compound; symmetry; system; theory; remark; result
amorphous GaZnO_x (Ga/Zn = 1/5); -; "O atom (bonded to 4 Zn; 3.57 Å from the defect) at interstitial H (charge -1; as a hydroxyl; nearest metals Zn at 2.4 Å, Ga at 2.4 Å, Zn at 2.5 Å, Zn at 2.7 Å and Zn at 2.7 Å)"; r2SCAN; "not checked against measurements; a learned potential made the glass; metals trap two of the electrons, and in HSE06 such forms are almost never as stable as charge +1; includes a lasting rearrangement of the glass; without the cell's charged background, about 0.2 eV higher per unit of positive charge; with the core hole its sign may differ"; "initial-state chemical shift of the O 1s binding energy from its mean in the defect-free film -0.56 eV; ΔE_B(O 1s, initial state) with respect to the same site in the defect-free cell -0.57 eV"
ferroelectric orthorhombic HfO2; -; substitutional lutetium on the hafnium site, charge +1, spin 1, about C1 symmetry, nucleus: Hf with 7 O at 2.05 to 2.21 Å, 2.16 Å from the atom with the most spin; HSE06; "a lower, rearranged state exists; the electron may be partly the host's own"; "net unpaired spin inside the atomic Voronoi polyhedron -0.018 electrons; PAW-sphere s spin population of the atom -0.001 electrons; local p-channel spin population (PAW-sphere projection) -0.001 electrons; d-projected spin magnetization within the atom's PAW sphere -0.018 electrons"
gas-phase ligand exchange Rh(EtCp)(cod) + Al(CH3)3 → Rh(CH3)(cod) + Al(EtCp)(CH3)2; -; cod: 1,5-cyclooctadiene; transition-state theory with Eckart tunneling on PBE0-D3(BJ)//ωB97X-D3(BJ); not checked against measurements; "log₁₀ of the rate coefficient in cm³ molecule⁻¹ s⁻¹ at 100 °C in the high-pressure limit -29.4; log₁₀ of the rate coefficient in cm³ molecule⁻¹ s⁻¹ at 200 °C in the high-pressure limit -25.1; log₁₀ of the rate coefficient in cm³ molecule⁻¹ s⁻¹ at 300 °C in the high-pressure limit -23.1; log₁₀ of the rate coefficient in cm³ molecule⁻¹ s⁻¹ at 400 °C in the high-pressure limit -21.9"
monoclinic CoGe; C2/m, monoclinic; -; RPBE + Boltzmann transport; the same calculation in r2SCAN missed its lab check; "xx component of the phonon-limited resistivity tensor at T = 295 K, a direction 57.5 uOhm cm; yy component of the phonon-limited resistivity tensor at T = 295 K, b direction 7.33 uOhm cm; phonon-limited resistivity at 295 K, zz component 43.1 uOhm cm; ρ_xz at 295 K (phonon-limited) 1.88 uOhm cm; phonon-limited electrical resistivity at 295 K, averaged over directions 16.9 uOhm cm"
Ga7AlAs8; F-43m, cubic; substitutional rhenium on the aluminum site, alloy with ordered site occupancies; HSE06; -; "zero-phonon line energy E_ZPL for capture of an electron by the defect with charge +1 1.18 eV; structural relaxation energy after a defect of charge +1 captures an electron 0.07 eV; emission maximum assuming radiative electron capture by a center of charge +1 1.11 eV; luminescence band width at 300 K for capture of an electron by the defect with charge +1 0.14 eV"
zircon-type HfSiO4; -; substitutional scandium on the hafnium site, charge 0, spin 1/2, about C1 symmetry, nucleus: O with 1 Si at 1.65 Å and 2 Hf at 2.18 to 2.27 Å, 2.45 Å from the atom with the most spin; HSE06; a lower, rearranged state exists; local p-channel spin population (PAW-sphere projection) 0.174 electrons
wurtzite AlN; P63mc; Si on Al's site next to Ti on Al's site, charge 0, C1 symmetry; r2SCAN; -; "average Si–N bond length over 3 bonds to the defect Si 1.760 angstrom; total magnetic moment (spin contribution) 2 Bohr magnetons"
bare, unpassivated (111) Cu2O; -; "surface Cu atom (bonded to O; 2.8 Å below the adsorbate-free surface's top heavy atom; one of 4 alike) beside reacted AlMe2Cl (split into CH3AlCl (on Cu and O) and CH3O (with O from the slab, with no bond to the surface)), adsorbate coverage of 0.81 per nm²"; HSE06 ΔSCF on r2SCAN+rVV10 geometries; "its lab check passed, but had no case like this; another termination may be more stable; the surface is metastable, as it has a lower form; its calibration, in a metal, may not carry over; other products may be lower; less sure for a transition metal in a compound"; Cu 2p3/2 BE (vs. E_vac of the adsorbate-free surface, one-point calibration to experiment) 937.68 eV
regular Si atom (as a self-trapping site) near the interface of HfO2/SiO2 on Si(110); -; 2.4 Å into the amorphous SiO2 from interface 1, the upper (110) face of Si against SiO2, at a site bonded to 4 O, Fermi level at the VBM of Si; HISS; "one site in one model; not checked against measurements"; formation energy from the neutral site as built, charge 0 0.00 eV
α-cristobalite SiO2(101) with 4.9 single silanols per nm²; -; "band of the torsion of OH bonded to Hf (mixed with the motion of the slab's own bonds; one mode per cell) at the reacting site after the step O-Hf(C5H5)2Cl* + H2O → O-Hf(C5H5)2(OH)* + HCl (earlier: HfCp2Cl2 binds at O-H and loses Cl as HCl), 1.6 nm² cell"; PBEsol; "not checked against measurements; another conformer than in r2SCAN+rVV10; the product may have lower forms; less sure, as it couples to atoms that were held"; surface-normal component of the infrared intensity per cell 19 km/mol
breakdown of Ir(CH2CHCH2)(CO)3* into Ir(CO)3* and CH2CHCH2* on an Ir(211) surface carrying a preadsorbed H layer of 5.5 atoms per nm²; -; in-plane cell area 1.82 nm²; optB88-vdW//rev-vdW-DF2; "the same calculation in rev-vdW-DF2 missed its lab check on clean surfaces' barriers; the barrier may be far too high, as the path may not begin at the reactant's lowest pose"; "E_TS − E(gas-phase reactant) -2.53 eV; change in apparent activation energy relative to the clean surface, both measured from the gas phase 1.08 eV"
substrate-free Hf0.5Zr0.5O2 film 6 cation layers thick, cut parallel to the (010) plane of the monoclinic P21/c crystal; -; plane-by-plane Hf/Zr alternation, 1 × (3 O exchanged for 2 N) per surface, cell area 27 Å²; r2SCAN+rVV10; not checked against measurements; "average M–O_4c bond length at the higher-vacuum-level surface 2.21 angstrom; average partial charge (Bader) of O with cation coordination number 4 at the higher-vacuum-level termination -1.38 e"
pristine (100) face of ZrN; -; ordered monolayer of the phosphonic acid C6H7O3P (R-PO(OH)2 → RPO3H* + ½ H2, R = phenyl), 3.18 molecules/nm², 1 per cell; BEEF-vdW on rev-vdW-DF2 geometries; not checked against measurements; "grafting energy per molecule from the vapour onto the ungrafted surface (favourable when negative) -3.83 eV; work function of the bare surface 2.70 eV"
bare Si(100) p(2x2) slab with tilted dimers; -; one impact of a neutral 25 eV Ar atom, incident at 30° from the normal, on a line that passes 0.69 Å from Si at the top and 1.27 Å from Si 1.4 Å below the top, slab at 0 K; r2SCAN; "not checked against measurements; not converged with the k-mesh; one trajectory, not a mean"; lasting change in total energy on going from the undisturbed target and free incident particle to the relaxed target plus any departed particles at rest 3.10 eV
aqueous conversion of [Sn(C2O4)(OH)2(H2O)2] and C2H2O4 into [Sn(C2O4)2(H2O)2] with elimination of 2 H2O; -; ligand, in any protonation state: oxalate; ωB97M-V/C-PCM//B3LYP-D4 with no outer waters; not checked against measurements, and ωB97M-V/SMD's mean absolute error on binding constants is 9.3 log units; common logarithm of the reaction equilibrium constant at 25 °C -0.6
Ge; -; nitrogen-vacancy complex, most stable configuration of each charge state; HSE06; -; "lowest principal value of the force dipole tensor at defect charge q = 0 (positive when it dilates the crystal) -29.2 eV; P_2 (q = 0), elastic dipole tensor eigenvalue with P_1 ≤ P_2 ≤ P_3 (positive for expansion) -17.9 eV; largest principal value of the elastic dipole tensor in charge state 0 (positive for lattice expansion) 0.8 eV"